- Si$_{3}$Ge(210) [P$\bar{4}$m2] [diamond structure (310)] covered by CrSb(10$\bar{1}$0) [P6$_{3}$/mmc]: r²SCAN+rVV10 shortest interatomic distance across the interface 2.55 Å, interface dipole Δ 0.01 eV
- MoO$_{3}$(100) [Pnma] covered by Yb$_{3}$Si$_{5}$(10$\bar{1}$0) [P$\bar{6}$2m]: r²SCAN+rVV10 shortest interatomic distance across the interface 1.64 Å, interface dipole Δ -3.06 eV
- BeO(10$\bar{1}$0) [P6$_{3}$mc] covered by Ga(100) [Cmce]: r²SCAN+rVV10 shortest interatomic distance across the interface 2.26 Å, interface dipole Δ 0.77 eV
- In$_{4}$Te$_{3}$(010) [Pnnm] covered by C(111) [Fd$\bar{3}$m]: r²SCAN+rVV10 shortest interatomic distance across the interface 2.26 Å
- Pm-3m YPt3(100) on P4/nmm CaHCl(001): r²SCAN+rVV10 shortest interatomic distance across the interface 2.55 Å, interface dipole Δ 0.77 eV
- Ca$_{2}$Sn(100) [Pnma] covered by Ti$_{2}$AlC(0001) [P6$_{3}$/mmc]: r²SCAN+rVV10 shortest interatomic distance across the interface 2.85 Å, interface dipole Δ 2.80 eV
- Ba$_{3}$P$_{2}$O$_{8}$(0001) [R$\bar{3}$m] covered by YNi$_{2}$(111) [Fd$\bar{3}$m]: r²SCAN+rVV10 shortest interatomic distance across the interface 2.47 Å, interface dipole Δ 3.35 eV
- GaSe(0001) [P6$_{3}$/mmc] covered by ZrNi$_{3}$(10$\bar{1}$0) [P6$_{3}$/mmc]: r²SCAN+rVV10 shortest interatomic distance across the interface 2.34 Å, interface dipole Δ -0.39 eV
- P63/mmc Ru(10-10) on I-42d CuBS2(110): r²SCAN+rVV10 shortest interatomic distance across the interface 2.04 Å, interface dipole Δ 0.27 eV
- NdOBr(001) [P4/nmm] covered by V$_{2}$AlC(0001) [P6$_{3}$/mmc]: r²SCAN+rVV10 shortest interatomic distance across the interface 2.52 Å, interface dipole Δ 1.16 eV
- SrTiO$_{3}$(100) [Pm$\bar{3}$m] covered by SrPd$_{2}$(100) [Fd$\bar{3}$m]: r²SCAN+rVV10 shortest interatomic distance across the interface 2.30 Å, interface dipole Δ -0.81 eV
- ZnS(100) [F$\bar{4}$3m] covered by CuSe$_{2}$(010) [Pnnm]: r²SCAN+rVV10 shortest interatomic distance across the interface 2.54 Å, interface dipole Δ -0.49 eV
- MgGeO$_{3}$(110) [C2/c] covered by AlTi$_{4}$N$_{3}$(0001) [P6$_{3}$/mmc]: r²SCAN+rVV10 shortest interatomic distance across the interface 1.90 Å, interface dipole Δ 0.22 eV
- Ca$_{2}$Si(001) [Pnma] covered by NbIr$_{3}$(100) [Pm$\bar{3}$m]: r²SCAN+rVV10 shortest interatomic distance across the interface 2.34 Å, interface dipole Δ 2.24 eV
- SiC$_{2}$N$_{4}$(100) [Pn$\bar{3}$m] covered by Pt$_{3}$Te$_{4}$(0001) [R$\bar{3}$m]: r²SCAN+rVV10 shortest interatomic distance across the interface 2.15 Å, interface dipole Δ -2.07 eV
- Cmcm TiSi2(010) on C2/m As2Te3(201): r²SCAN+rVV10 shortest interatomic distance across the interface 2.59 Å, interface dipole Δ -1.05 eV
- Si(100) [Fd$\bar{3}$m] covered by CdS(100) [F$\bar{4}$3m]: r²SCAN+rVV10 shortest interatomic distance across the interface 2.15 Å, interface dipole Δ 1.30 eV
- Cu$_{2}$MgSiSe$_{4}$(110) [Pmn2$_{1}$] covered by CaAg(010) [Cmcm]: r²SCAN+rVV10 shortest interatomic distance across the interface 2.50 Å, interface dipole Δ -1.04 eV
- Si$_{3}$N$_{4}$(10$\bar{1}$0) [P31c] covered by TmMg(100) [Pm$\bar{3}$m]: r²SCAN+rVV10 shortest interatomic distance across the interface 2.15 Å, interface dipole Δ -1.44 eV
- CdSiAs$_{2}$(110) [I$\bar{4}$2d] covered by TiSi$_{2}$(001) [Cmcm]: r²SCAN+rVV10 shortest interatomic distance across the interface 2.30 Å, interface dipole Δ 0.08 eV
- P4/mbm Nb3Si2(110) on Pm-3m SrTiO3(110): r²SCAN+rVV10 shortest interatomic distance across the interface 1.67 Å, interface dipole Δ 0.72 eV
- SiS$_{2}$(100) [Ibam] covered by Sc$_{3}$InN(111) [Pm$\bar{3}$m]: r²SCAN+rVV10 shortest interatomic distance across the interface 1.68 Å, interface dipole Δ 0.13 eV
- P-3m1 ZrTe2(0001) on Fm-3m SnF3(111): r²SCAN+rVV10 shortest interatomic distance across the interface 3.13 Å, interface dipole Δ -0.46 eV
- YF$_{3}$(010) [Pnma] covered by Nb$_{3}$B$_{4}$(001) [Immm]: r²SCAN+rVV10 shortest interatomic distance across the interface 2.17 Å, interface dipole Δ 0.79 eV
- Cs$_{2}$SnCl$_{6}$(111) [Fm$\bar{3}$m] covered by Y$_{2}$C(0001) [R$\bar{3}$m]: r²SCAN+rVV10 shortest interatomic distance across the interface 2.85 Å, interface dipole Δ 0.66 eV
- InGaSb$_{2}$(001) [P$\bar{4}$m2] [zincblende (100)] covered by ScAl$_{3}$(100) [Pm$\bar{3}$m]: r²SCAN+rVV10 shortest interatomic distance across the interface 2.67 Å, interface dipole Δ -0.52 eV
- SrZn$_{2}$As$_{2}$(10$\bar{1}$1) [P$\bar{3}$m1] covered by WP$_{2}$(010) [Cmc2$_{1}$]: r²SCAN+rVV10 shortest interatomic distance across the interface 2.34 Å, interface dipole Δ 1.33 eV
- I4/m Ti5Te4(100) on Pbcn MgTe2O5(001): r²SCAN+rVV10 shortest interatomic distance across the interface 1.89 Å, interface dipole Δ 0.87 eV
- TiPtGe(110) [F$\bar{4}$3m] covered by C(0001) [P6$_{3}$/mmc]: r²SCAN+rVV10 shortest interatomic distance across the interface 2.39 Å, interface dipole Δ -0.24 eV
- P63/mmc Ti2GaC(0001) on P3221 SiO2(10-10): r²SCAN+rVV10 shortest interatomic distance across the interface 1.99 Å
- TlF(100) [Pbcm] covered by Nb$_{3}$Si(100) [P4$_{2}$/n]: r²SCAN+rVV10 shortest interatomic distance across the interface 2.14 Å, interface dipole Δ 0.31 eV
- LaLuO$_{3}$(111) [Pnma] covered by TaAs$_{2}$(100) [C2/m]: r²SCAN+rVV10 shortest interatomic distance across the interface 1.92 Å, interface dipole Δ 2.89 eV